DFT results

gas-phase ligand exchange Ru(C2H5)Cp(CO)2 + SiCl4 → RuCpCl(CO)2 + SiCl3CH2CH3 by ωB97M-V//ωB97X-D3(BJ) -> κ_Eck at 100 °C for the highest-lying TS 1, κ_Eck at 200 °C for the highest-lying TS 1, κ_Eck at 300 °C for the highest-lying TS 1, κ_Eck at 400 °C for the highest-lying TS 1
MoOCl4 + Si2H6 → MoH(O)Cl3 + SiH3SiH2Cl (gas-phase ligand exchange) by ωB97M-V//ωB97X-D3(BJ) -> κ_Eck at 100 °C for the highest-lying TS 1, κ_Eck at 200 °C for the highest-lying TS 1, κ_Eck at 300 °C for the highest-lying TS 1, κ_Eck at 400 °C for the highest-lying TS 1
gas-phase abstraction pathway from HfCl4 + SiCl3 to HfCl3 + SiCl4 by ωB97M-V//ωB97X-D3(BJ) -> κ_Eck at 100 °C for the highest-lying TS 1, κ_Eck at 200 °C for the highest-lying TS 1, κ_Eck at 300 °C for the highest-lying TS 1, κ_Eck at 400 °C for the highest-lying TS 1
gas-phase abstraction Ir(acac)(cod) + H → Ir(CH3C(O)CHC(CH2)O)(cod) + H2, acac: acetylacetonate, cod: 1,5-cyclooctadiene by ωB97M-V//ωB97X-D3(BJ) -> κ_Eck at 100 °C for the highest-lying TS 4.7, κ_Eck at 200 °C for the highest-lying TS 2.6, κ_Eck at 300 °C for the highest-lying TS 1.9, κ_Eck at 400 °C for the highest-lying TS 1.6
the gas-phase silylation BBr3 + Si2H6 → BBr2SiH3 + SiH3Br by ωB97M-V//ωB97X-D3(BJ) -> κ_Eck at 100 °C for the highest-lying TS 1, κ_Eck at 200 °C for the highest-lying TS 1, κ_Eck at 300 °C for the highest-lying TS 1, κ_Eck at 400 °C for the highest-lying TS 1
the gas-phase silylation SiHCl3 + SiHCl3 → Si2Cl6 + H2 by ωB97M-V//ωB97X-D3(BJ) -> κ_Eck at 100 °C for the highest-lying TS 4.2, κ_Eck at 200 °C for the highest-lying TS 2.2, κ_Eck at 300 °C for the highest-lying TS 1.7, κ_Eck at 400 °C for the highest-lying TS 1.4
the gas-phase silylation ZrCl4 + SiH4 → Zr(SiH3)Cl3 + HCl by ωB97M-V//ωB97X-D3(BJ) -> κ_Eck at 100 °C for the highest-lying TS 1.1, κ_Eck at 200 °C for the highest-lying TS 1, κ_Eck at 300 °C for the highest-lying TS 1, κ_Eck at 400 °C for the highest-lying TS 1
SiCl4 + Al(CH3)3 → SiCl3CH3 + Al(CH3)2Cl (gas-phase ligand exchange) by ωB97M-V//ωB97X-D3(BJ) -> κ_Eck at 100 °C for the highest-lying TS 1, κ_Eck at 200 °C for the highest-lying TS 1, κ_Eck at 300 °C for the highest-lying TS 1, κ_Eck at 400 °C for the highest-lying TS 1
the gas-phase silylation TaBr5 + SiHCl3 → Ta(SiCl3)Br4 + HBr by ωB97M-V//ωB97X-D3(BJ) -> κ_Eck at 100 °C for the highest-lying TS 1, κ_Eck at 200 °C for the highest-lying TS 1, κ_Eck at 300 °C for the highest-lying TS 1, κ_Eck at 400 °C for the highest-lying TS 1
the gas-phase ligand exchange CuI + SiH2Cl2 → CuCl + SiH2ClI by ωB97M-V//ωB97X-D3(BJ) -> κ_Eck at 100 °C for the highest-lying TS 1, κ_Eck at 200 °C for the highest-lying TS 1, κ_Eck at 300 °C for the highest-lying TS 1, κ_Eck at 400 °C for the highest-lying TS 1
the gas-phase reaction Ru(C2H5)Cp(CO) + C6H5OH → RuH(OC6H5)(C2H5)Cp(CO), second reactant: a molecular model of a phenolic hydroxyl; surface modeled: an oxidised carbon mask, or a resist by ωB97M-V//ωB97X-D3(BJ) -> κ_Eck at 100 °C for the highest-lying TS 2.2, κ_Eck at 200 °C for the highest-lying TS 1.6, κ_Eck at 300 °C for the highest-lying TS 1.4, κ_Eck at 400 °C for the highest-lying TS 1.3
gas-phase oxidative addition Ir(C2H4)Cp + H2O → IrH(C2H4)Cp(OH) by ωB97M-V//ωB97X-D3(BJ) -> κ_Eck at 100 °C for the highest-lying TS 2.3, κ_Eck at 200 °C for the highest-lying TS 1.7, κ_Eck at 300 °C for the highest-lying TS 1.5, κ_Eck at 400 °C for the highest-lying TS 1.3
reaction of MoO2Cl2 with CH3OH to form MoO2(CH3O)Cl and HCl in the gas phase by ωB97M-V//ωB97X-D3(BJ) -> κ_Eck at 100 °C for the highest-lying TS 1.4, κ_Eck at 200 °C for the highest-lying TS 1.2, κ_Eck at 300 °C for the highest-lying TS 1.2, κ_Eck at 400 °C for the highest-lying TS 1.1
NbCl5 + Al(C2H5)3 → Nb(C2H5)Cl4 + Al(C2H5)2Cl (gas-phase ligand exchange) by ωB97M-V//ωB97X-D3(BJ) -> κ_Eck at 100 °C for the highest-lying TS 1, κ_Eck at 200 °C for the highest-lying TS 1, κ_Eck at 300 °C for the highest-lying TS 1, κ_Eck at 400 °C for the highest-lying TS 1
reaction of BCl3 with H2O2 to form BCl2OOH and HCl in the gas phase by ωB97M-V//ωB97X-D3(BJ) -> κ_Eck at 100 °C for the highest-lying TS 2.6, κ_Eck at 200 °C for the highest-lying TS 1.8, κ_Eck at 300 °C for the highest-lying TS 1.5, κ_Eck at 400 °C for the highest-lying TS 1.3
gas-phase ligand exchange Pt(MeCp)(CH3)3 + SiH2Cl2 → PtH(MeCp)(CH3)2 + SiHCl2CH3 by ωB97M-V//ωB97X-D3(BJ) -> κ_Eck at 100 °C for the highest-lying TS 1, κ_Eck at 200 °C for the highest-lying TS 1, κ_Eck at 300 °C for the highest-lying TS 1, κ_Eck at 400 °C for the highest-lying TS 1